Simulation summary

compound & space group & case & theory & remark & result \\
\hline
bare non-crystalline Al$_2$O$_3$ & - & C atom (in CF; bonded to F, and to O and Al of the surface) of reacted CF2 (split into CF (on Al and O) and F (on Al)), coverage = 0.90/nm2 & r2SCAN ΔSCF on r2SCAN+rVV10 geometries & not checked against measurements; one small patch, and a learned potential made the glass; other products may be lower & ΔBE_initial(C 1s) vs. C bonded to 2 F in CF$_2$(g) -0.50 eV \\
cubic ordered AlSb$_{0.125}$As$_{0.875}$ & F$\bar{4}$3m & Mo$_{\mathrm{i}}$, alloy with ordered site occupancies & DD-RSH-CAM & a lower state may be missing; this method missed its lab check on levels & E$_{ZPL}$ (hole capture, initial charge 0) 1.02 eV; d$_{FC}$ (hole capture, initial charge state 0) 0.20 eV; mean energy of the phonons coupled to hole capture by a centre of charge 0 35 meV; lower-bound Huang-Rhys factor for capture of a hole by the defect with charge 0 5.8; ΔE$_b$ (classical, nonradiative hole capture, q = 0) 0.83 eV; free-to-bound emission peak (radiative hole capture, initial q = 0) 0.82 eV \\
cubic Sc2O3 & Ia-3 & Br on O's site & HSE06 & a further charge may be stable; this method missed its lab check & lowest stable net charge -1 e \\
amorphous ternary oxide containing gallium and zinc in a mole ratio of 1 to 2 & - & O atom (of a hydroxyl; neighbours Zn at 2.06 Å (which has 4 O), Zn at 2.21 Å (4 O), Zn at 2.30 Å (5 O); H at 0.973 Å; 0.97 Å from the defect) at interstitial H (charge +1; as a hydroxyl; nearest metals Zn at 2.5 Å, Zn at 2.5 Å, Zn at 2.7 Å, Zn at 2.9 Å and Zn at 3.2 Å), spectrum broadened by 1 eV, photon energies calibrated using the experimental ZnO peak & r2SCAN with a full core hole & such values missed their lab check; a learned potential made the glass; includes a lasting rearrangement of the glass & oxygen K-edge XAS onset (0.25 Mb cross-section threshold) 533.27 eV; O K-edge XAS centroid (528–548 eV) 538.66 eV; O K-edge XANES peak energy (peak 1 of 2) 535.5 eV; energy of the 2nd of 2 peaks in the O K-edge XANES 537.9 eV \\
rhombohedral perovskite AlLaO$_3$ & - & Si$_{\mathrm{Al}}$-V$_{\mathrm{O}}$ associate, charge +1, atom: Si with 5 O at 1.81 to 1.83 Å, part of the defect & r2SCAN ΔSCF & such values missed their lab check; the frozen core may make Si's shifts 10 to 20% too large & Si 2p core-level binding energy shift relative to substitutional Si on the Al site in charge state +1 -1.08 eV; initial-state component of the Si 2p XPS chemical shift, referenced to silicon substituting for aluminum in the +1 charge state -0.38 eV; Si 2p XPS shift due to final-state effects (referenced to silicon substituting for aluminum in the +1 charge state) -0.70 eV \\
InGaZnO4 & P2/m & Rh on Ga's site, Ga and Zn ordered in rows, charge 0, spin 1, about Cs symmetry & PBEsol on HSE06 geometries & - & N↑ − N↓ summed over all Ga atoms 0.02 electrons; N↑ − N↓ summed over all In atoms 0.00 electrons; N↑ − N↓ summed over all O atoms 0.59 electrons; N↑ − N↓ summed over all Rh atoms 1.33 electrons; N↑ − N↓ summed over all Zn atoms 0.05 electrons \\
(101) surface of α-cristobalite SiO$_2$ with a single-silanol density of 4.9 nm⁻² & - & etch step (*NH)SiF(CH3)2 + HF(g) → *NH2 + SiF2(CH3)2(g) (HF breaking the last Si-N back bond), in-plane cell area of 1.63 nm² & HSE06-D3(BJ)//r2SCAN+rVV10 & not checked against measurements & E$_{ads}$ of the reactant (negative if bound) -0.34 eV; overall reaction energy (isolated reactants to isolated products) -0.45 eV; final-state energy relative to the separated reactants (products still adsorbed) -0.94 eV; energy required to desorb the volatile reaction product 0.49 eV \\
hydroxylated monoclinic HfO2(-111), with 2.3 terminal OH and 2.3 bridging OH per nm² & - & band of the O-H stretch of hydrogen-bonded OH bonded to two Hf (the higher in wavenumber of 2 such; one mode per cell) at the reacting site after the step O-H* + MoF6 → O-MoF5* + HF, 1.3 nm² cell & r2SCAN+rVV10 & other bonds also changed, which the equation doesn't show; the product may have lower forms & d$_{avg}$ of the bonds involved in the stretching mode 0.963 Å; longitudinal Cartesian force constant between the bonded atoms 47.9 eV/Å²; H···O hydrogen bond distance 1.92 Å \\
cubic Si & Fd$\bar{3}$m & substitutional Rh on the Si site at the 90° Shockley partial dislocation, Burgers vector 1/6⟨112⟩, line along ⟨110⟩, glide plane (111), core structure: glide set, with the single-period reconstruction, one defect per 15.4 Å of line & r2SCAN & this method missed its lab check & defect–dislocation binding energy at E$_F$ = E$_V$ + 0.08 eV, positive for attraction 0.78 eV; defect–dislocation binding energy at E$_F$ = E$_V$ + 0.59 eV, positive for attraction 1.53 eV \\
wurtzite-structure Zn$_{0.67}$Mg$_{0.33}$O with 2.08% cation-site occupancy by cerium and 2.08% charge-compensating metal-site vacancies & - & stress-free, single Zn$_{30}$Mg$_{16}$CeO$_{48}$ special quasirandom structure, lowest-barrier path found without constraints for polarization reversal in 48 formula units & HSE06 on r2SCAN+rVV10 geometries & not checked against measurements; its saddle is one of uniform reversal & polarisation switching barrier 63.5 meV per formula unit \\
cubic ordered ZnSe$_{0.25}$S$_{0.75}$ & P$\bar{4}$3m & Fe$_{\mathrm{i}}$, alloy with ordered site occupancies & r2SCAN with HSE06 band edges & a lower state may be missing; less sure for a partly filled d or f shell; the host's gap may be too narrow & charge-state transition level (2+/+) referenced to the VBM 1.14 eV; charge-state transition level (2+/+) under the CBM 1.90 eV; charge-state transition level (+/0) referenced to the VBM 2.48 eV; donor ionization energy (+/0) 0.55 eV \\
cleavage of the Si(OH)$_2$-Si backbond by NH$_2$O⁻ in water on an edge of the H-capped Si10 cage model of Si(100) & - & 3 additional explicit water molecules, 1 M etchant, associative mechanism & r2SCAN-D4/SMD//B3LYP-D4 & this method missed its lab check & effective activation Gibbs energy at 25 °C (maximum rise above the lowest preceding minimum, reactants included) 43.6 kJ mol⁻¹; common logarithm of the transition-state theory (TST) rate per bond per second in 1 molar etchant at 25 °C 5.1 \\